DFT results

crystal; system; theory; remark; result
hexagonal gallium nitride; Ca substituting for Ga complexed with Mn substituting for Ga, total magnetic moment 4 μB for q = -1 and 5 μB for q = -2; DD-r2SCAN; "the pair isn't bound at some charges; such barriers missed their lab check, and real ones can be far lower"; "classical electron trapping barrier from configuration-coordinate potential energy curves, defect charge -1 before capture 0.04 eV; Marcus barrier height for electron trapping at the defect with charge -1 0.05 eV; non-radiative hole-capture barrier by Marcus theory, starting from charge state -2 1.19 eV"
gallium zinc oxide (amorphous, 1 Ga per 2 Zn); "Zn atom (bonded to 4 O; 3.97 Å from the defect) at interstitial H (charge -1; as a hydroxyl; nearest metals Zn at 2.4 Å, Zn at 2.5 Å, Ga at 2.6 Å, Zn at 2.7 Å and Ga at 3.2 Å)"; LAK on r2SCAN geometries; "such values missed their lab check; a learned potential made the glass; the structure isn't a minimum in HSE06; metals trap two of the electrons, and in HSE06 such forms are almost never as stable as charge +1; includes a lasting rearrangement of the glass"; nuclear quadrupole coupling constant C_Q of ⁶⁷Zn 17.5 MHz
Ir_Ti defect 4.0 Å beneath the Al-terminated (110) surface of Al3Ti; -; r2SCAN+rVV10 on rescaled rev-vdW-DF2 geometries; the same calculation in rev-vdW-DF2 missed its lab check on pure metals; substitution energy of Ir for Ti relative to bulk Ir and bulk Ti -0.33 eV
bare (110)-oriented molybdenum surface; Si atom (bonded to C and 3 Cl) of intact adsorbed SiMeCl3, coverage 0.89 × 10¹⁴ cm⁻²; PBEsol ΔSCF on r2SCAN+rVV10 geometries; "not checked against measurements; at best metastable, as a reacted form is lower"; core-level Si 2p3/2 binding-energy shift (relative to Si bonded to C and 3 Cl in gaseous SiMeCl3, after adding the adsorbate-free surface's work function) -1.52 eV
restructured C54 TiSi2(001) with 3.8 I nm⁻² adsorbed on the initially bare surface; cell area 1.57 nm²; RPBE//r2SCAN+rVV10; "a rebuilt layer, which a real surface needn't reach; r2SCAN+rVV10's magnetism here may be an artefact"; "WF 4.82 eV; ΔWF vs. unmodified surface 0.52 eV"
O2 on 1 ML H-capped Ge(110) (one H atop each top Ge); coverage 0.74 per nm², reacted: split into OH (with H from the surface, on Ge) and O (on Ge), 1 O-O bond opened; r2SCAN+rVV10; "not checked against measurements; other products may be lower"; reaction energy for chemisorption from the gas, with reaction at the surface (negative = exothermic) -3.14 eV
ScCl3 + Ga(CH3)3 → Sc(CH3)Cl2 + Ga(CH3)2Cl (gas-phase ligand exchange); -; PW6B95-D3(BJ)//ωB97X-D3(BJ); not checked against measurements; H(products) − H(reactants) at 298 K 65.6 kJ/mol
the reaction SiH4* → SiH3* + H* on Si-terminated tetragonal WSi2(112) precovered with 6.4 Br per nm²; 1.24 nm² cell; r2SCAN+rVV10//rev-vdW-DF2; "the same calculation in rev-vdW-DF2 missed its lab check on clean surfaces' barriers; the layer has a lower arrangement that the search missed; the surface itself rearranges; it binds differently on the clean surface"; transition-state destabilisation relative to the clean surface, both energies referenced to the gas (positive = less stable) 0.44 eV
otherwise Cl-covered Si(001)-2×1; reaction I* + H* → HI(g) (recombinative desorption) at the two atoms of one dimer (Si-I and Si-H), 2.36 nm² cell; transition-state theory on HSE06-D3(BJ)//r2SCAN+rVV10 with a ωB97M-V cluster correction; "r2SCAN+rVV10 missed its lab check on barriers; the products lie above the transition state; the saddle may be that of another motion"; "base-10 logarithm of the rate constant in s⁻¹ for crossing the activation barrier at 400 °C -4.4; base-10 logarithm of the rate constant in s⁻¹ for crossing the activation barrier at 600 °C -0.2; base-10 logarithm of the rate constant in s⁻¹ for crossing the activation barrier at 800 °C 2.5; base-10 logarithm of the rate constant in s⁻¹ for crossing the activation barrier at 1000 °C 4.3"
Ca/Ge co-substituted AlN in the layered hexagonal phase, kept flat, with cation-site fractions of 25% and 25%, respectively; no applied stress, one SQS realization with cell contents Al24Ca12Ge12N48; r2SCAN+rVV10; -; "effective coordination number of N 3.6; d_mean(N), bond length 1.966 Å"
interstitial C at the Σ5 (310)[001] symmetric tilt grain boundary in fcc Cu; one C atom per 0.20 nm² of boundary, pulled along its normal at 0 K with the lateral lattice held, 40-site bicrystal 3.6 Å across at its narrowest with boundaries 12 Å apart, strain counted from the clean bicrystal's length, tension positive; DFT-PBEsol; not fully relaxed; normal component of stress at 17.25% extension 12.0 GPa
amorphous SiO2 of low density; reaction Si-O + H2 → Si-H + H-O of one molecule with one Si-O bond, at one 1.61 Å bond picked as typical, with the attacked Si bonded to 4 O, and the leaving O to 2 Si at an angle of 125° to the bond, before the molecule comes; r2SCAN+rVV10; the glass is a bond-switching model; "partial charge of the attacked silicon from Bader analysis 3.26 e; QTAIM charge of the leaving O atom -1.63 e"